| Compound | Symmetry | Method | Result |
|---|---|---|---|
| orthorhombic TlClO4 | No. 62 | r2SCAN | hole mass (along c) 1.6 m_e; hole mass (along a) 1.9 m_e; hole mass (along b) 9.6 m_e |
| orthorhombic Tl2U2Se5 | No. 64 | r²SCAN+rVV10 | electron density of states mass 7.5 m_e; effective density of conduction states at 300 K 5.1e+20 per cm³; distance to the next conduction band of its spin 0.00 eV; distance to the conduction bottom of the other spin 0.77 eV; hole mass 3.6 m_e; hole density of states mass 2.0 m_e |
| 1T-Li2NiO2 | - | r²SCAN+U | mean electron mass 8.50 m_e |
| cubic KMgBO3 | No. 198 | r2SCAN | mean Bader charge (K) 0.87 e; mean Bader charge (Mg) 1.76 e; mean Bader charge (B) 2.38 e; mean Bader charge (O) -1.67 e |
| Ba5Er8Zn4O21 | I4/m | r2SCAN | shear modulus 65.2 GPa; Young's modulus 169 GPa; Poisson ratio 0.30; density 8.27 g/cm³; hydrostatic bulk modulus 137 GPa; universal anisotropy index 0.62 |
| monoclinic K2Tb2US6 | No. 12 | r²SCAN+rVV10 | electron density of states mass 14 m_e; effective density of conduction states at 300 K 1.3e+21 per cm³; distance to the next conduction band of its spin 0.20 eV; hole density of states mass 22 m_e; effective density of valence states at 300 K 2.6e+21 per cm³; distance to the next valence band of its spin 0.01 eV |
| hexagonal Nb4AuZnC2 | No. 187 | r2SCAN | electrons per atom (filled shells, C 2p) 3.2; band centre from the Fermi level (filled shells, C 2p) -4.60 eV |
| rhombohedral BaPt(BO3)2 | No. 148 | r2SCAN | mean Bader charge (Ba) 1.68 e; mean Bader charge (Pt) 1.75 e; mean Bader charge (B) 2.41 e; mean Bader charge (O) -1.37 e |